La2Cu2O5 [Pbam], (001) biaxial strain, ε = -1.2% / MACE-MPA-0 (machine-learned potential) / elastic strain energy: 2.356 meV atom⁻¹ / avg. in-plane stress (+ = tension): -2.535 GPa
V4Mn5 [I4/mmm], shear strain of +1.5% between the [001] and [100] directions / PET-OMat-S (machine-learned potential) / elastic strain energy: 0.744 meV atom⁻¹ / shear stress σs: 1.364 GPa
Cr2FeGaN [P4/mmm], (001) biaxial strain, ε = +1.2% / DFT (LDA) / elastic strain energy: 5.380 meV atom⁻¹ / avg. in-plane stress (+ = tension): 6.757 GPa
stannite Cu2HgGeS4, (110) biaxial strain, ε = -2% / DFT (PBEsol) / elastic strain energy: 6.786 meV atom⁻¹ / avg. in-plane stress (+ = tension): -2.821 GPa
CuGaTeS [Cc], (001) biaxial strain, ε = -1% / DFT (PBEsol) / elastic strain energy: 1.214 meV atom⁻¹ / avg. in-plane stress (+ = tension): -0.850 GPa
ZrTa2Mo2C5 [C2/m], (100) biaxial strain, ε = +2% / PET-OMat-S (machine-learned potential) / elastic strain energy: 15.43 meV atom⁻¹ / avg. in-plane stress (+ = tension): 10.55 GPa
willemite-II Si3N4, under biaxial strain of +1.5% in the (001) plane, other dimensions fixed / GFN1-xTB (tight binding) / elastic strain energy: 6.845 meV atom⁻¹ / avg. in-plane stress (+ = tension): 6.803 GPa
Pb3SnMgTe5 [R3m], uniaxially strained by -3% along [11-20], zero transverse strain / DFT (PBEsol) / elastic strain energy: 7.264 meV atom⁻¹ / longitudinal stress in uniaxial tension (+) or compression (−): -2.542 GPa
Ti8Ge [I4/mmm], +1% uniaxial strain along [110] / GFN1-xTB (tight binding) / elastic strain energy: 0.604 meV atom⁻¹ / longitudinal stress in uniaxial tension (+) or compression (−): 1.049 GPa
Ba3Au2Zn2P4 [P-3m1], under biaxial strain of -3% in the (0001) plane, other dimensions fixed / MACE-MPA-0 (machine-learned potential) / elastic strain energy: 22.73 meV atom⁻¹ / avg. in-plane stress (+ = tension): -5.388 GPa
Sr2Cu2O5 [Pbam], ε_[100] = -1.2%, uniaxial / HSEsol / elastic strain energy: 0.790 meV atom⁻¹ / longitudinal stress in uniaxial tension (+) or compression (−): -1.790 GPa
Pt3AgCu4 [Pmm2], ε_[010] = -1%, uniaxial / EAM (force field) / elastic strain energy: 0.260 meV atom⁻¹ / longitudinal stress in uniaxial tension (+) or compression (−): -0.604 GPa
tetragonal CaTiO3 [I4/mcm], ε_[110] = -0.75%, uniaxial / DFT (r2SCAN) / elastic strain energy: 0.588 meV atom⁻¹ / longitudinal stress in uniaxial tension (+) or compression (−): -2.274 GPa
In4AlP4As [R3m], +2% biaxial strain in the (11-20) plane / GFN1-xTB (tight binding) / elastic strain energy: 6.807 meV atom⁻¹ / avg. in-plane stress (+ = tension): 2.136 GPa
Sn5S6Te4 [P3m1], (0001) biaxial strain, ε = +1.6% / r2SCAN+D3(BJ) (remark: doubtful) / elastic strain energy: 4.368 meV atom⁻¹
tungstenite (WS2) [P63/mmc], shear strain of +2.4% between the [1-100] and [0001] directions / GFN1-xTB (tight binding) (remark: doubtful: it relaxed to a cell whose proportions differ from the given one's by over 8%) / elastic strain energy: 0.372 meV atom⁻¹ / shear stress σs: 0.282 GPa
AgCu [R-3m], ε_[0001] = -0.75%, uniaxial / MEAM (force field) / elastic strain energy: 0.375 meV atom⁻¹ / longitudinal stress in uniaxial tension (+) or compression (−): -1.088 GPa
tetragonal LaVO4 [I41/amd], +2.25% biaxial strain in the (001) plane, other dimensions held / CHGNet 0.3.0 (machine-learned potential) / elastic strain energy: 7.727 meV atom⁻¹ / avg. in-plane stress (+ = tension): 3.412 GPa
Hf3IrPdIn3 [P-6], (11-20) biaxial strain, ε = -1% / PET-OMat-S (machine-learned potential) / elastic strain energy: 2.116 meV atom⁻¹ / avg. in-plane stress (+ = tension): -1.708 GPa
Co4Pt5Cu [P4/mmm], +2% biaxial strain in the (001) plane / DFT (LDA) / elastic strain energy: 10.72 meV atom⁻¹ / avg. in-plane stress (+ = tension): 6.260 GPa
In3GaPAs3 [Cm], +2% biaxial strain in the (001) plane / SevenNet-0 (machine-learned potential) / elastic strain energy: 5.083 meV atom⁻¹ / avg. in-plane stress (+ = tension): 1.467 GPa
La2Pd3CuGa4 [P-4m2], ε_[100] = -0.8%, uniaxial / PET-OMAD-S (machine-learned potential) / elastic strain energy: 0.098 meV atom⁻¹ / longitudinal stress in uniaxial tension (+) or compression (−): -0.223 GPa
La2Pt2CuAuZn4 [P-4m2], +1.5% uniaxial strain along [110] / PET-OMAD-S (machine-learned potential) / elastic strain energy: 0.488 meV atom⁻¹ / longitudinal stress in uniaxial tension (+) or compression (−): 0.530 GPa
KNaCu2TeSe [P-3m1], +5.4% shear strain between [11-20] and [1-100] / DFT (r2SCAN) / elastic strain energy: 7.188 meV atom⁻¹ / shear stress σs: 1.751 GPa
antifluorite Mg2Ge, ε_[001] = +2%, uniaxial / PBEsol+D3(BJ) / elastic strain energy: 2.572 meV atom⁻¹ / longitudinal stress in uniaxial tension (+) or compression (−): 2.143 GPa
La4Ti3O12 [R-3], -3% biaxial strain in the (11-20) plane, other dimensions held / DFT (r2SCAN) (remark: doubtful: two programs disagree under PBEsol) / elastic strain energy: 29.63 meV atom⁻¹
Os4FeGa5 [P4/mmm], (110) biaxial strain, ε = +1.6% / PET-OMat-S (machine-learned potential) / elastic strain energy: 6.857 meV atom⁻¹ / avg. in-plane stress (+ = tension): 4.709 GPa
Sr2SnH8 [C2/m], (001) biaxial strain, ε = +1% / DFT (PBEsol) / elastic strain energy: 0.267 meV atom⁻¹ / avg. in-plane stress (+ = tension): 0.584 GPa
PbSnTe2 [P4/mmm], under biaxial strain of -2.25% in the (001) plane, other dimensions fixed / MS-PBEl / elastic strain energy: 13.77 meV atom⁻¹ / avg. in-plane stress (+ = tension): -3.170 GPa
CsHgNO3Cl2 [P63/mmc], under biaxial strain of +1% in the (10-10) plane, other dimensions fixed / MACE-MPA-0 (machine-learned potential) / elastic strain energy: -1.990 meV atom⁻¹ / avg. in-plane stress (+ = tension): 0.197 GPa
gamma-TiAl [P4/mmm], ε_[001] = -1%, uniaxial / MACE-MPA-0 (machine-learned potential) / elastic strain energy: 0.488 meV atom⁻¹ / longitudinal stress in uniaxial tension (+) or compression (−): -0.961 GPa
Li3VO4 [P2/c], ε_[010] = -1%, uniaxial / PET-MAD-S 1.6+D3(BJ) (machine-learned potential) / elastic strain energy: 0.412 meV atom⁻¹ / longitudinal stress in uniaxial tension (+) or compression (−): -1.702 GPa